DFT results

We ran MS1 on trigonal HfTi₂C₃ in P3m1 and found that its DOS within ~0.4 eV of EF is 0.110 states/eV per atom.
When orthorhombic Ta₂NbCN₂ in Ama2 (lattice fixed to that of Ta₂VCN₂) is calculated with r²SCAN+rVV10, the DOS within ~0.4 eV of EF is 0.223 states/eV per atom.
We ran r²SCAN+D3(BJ)-ATM on monoclinic NbSeS in Pm and found that its DOS within ~0.4 eV of EF is 0.651 states/eV per atom.
We ran DFT (PBEsol) on rhombohedral Mo₂O₃ in R3̄c and found that its DOS within ~0.4 eV of EF is 0.174 states/eV per atom.
We ran DFT (PBEsol) on Ca2Mg3InZn4 in C222 and found that its DOS within ~0.4 eV of EF is 0.509 states/eV per atom and its largest normal-mode wavenumber at the simulation cell's Brillouin-zone center is 279.3 1/cm.
We ran rMS-RPBEl on orthorhombic TaCr₂C₂N in Amm2 and found that its DOS within ~0.4 eV of EF is 0.328 states/eV per atom.
When trigonal ordered SnS₁.₂₅Te₀.₇₅ in P3m1 is calculated with HSE06+D3(BJ), the DOS within ~0.4 eV of EF is 0.231 states/eV per atom.
We ran hybrid DFT (HSE06) on Nb10CoRh in C2/m and found that its DOS within ~0.4 eV of EF is 0.685 states/eV per atom and its largest normal-mode wavenumber at the simulation cell's Brillouin-zone center is 253.3 1/cm.